DFT results

fluorite calcium difluoride, Sc substitutional on Ca by DD-RSH-CAM => distance from the Sc atom to its nearest neighbour, F (charge +1) 2.15 Å, displacement of the Sc atom from the lattice site (charge +1) 0.01 Å, distance from the Sc atom to its nearest neighbour, F (charge 0) 2.32 Å, displacement of the Sc atom from the lattice site (charge 0) 0.00 Å, distance from the Sc atom to its nearest neighbour, F (charge -2) 2.32 Å, displacement of the Sc atom from the lattice site (charge -2) 0.16 Å